- bare TiN(100) vs. a-SiO2, σ(OH) = 4.1 nm⁻², initial uptake of (1-ethyl-1,4-cyclohexadiene)(ethylbenzene)ruthenium after the inhibitor ethanol (100 Pa; a full layer wherever it stays), precursor pressure at the surface 10 Pa: transition-state theory on optB88-vdW//r2SCAN+rVV10 (no better than guessing on published processes) (remark: r2SCAN+rVV10 missed its lab check on sticking probabilities; first steps on ideal surfaces, not a film's selectivity; one patch of a glass that a learned potential made; the reference surface relaxed to a lower form; the slab has a lower form; this approach missed its lab check on selectivity; uptake on SiO2 is rough; uptake on TiN(100) may be too low) log₁₀ of the uptake-rate ratio of TiN(100) to SiO2 at 150 °C -66.4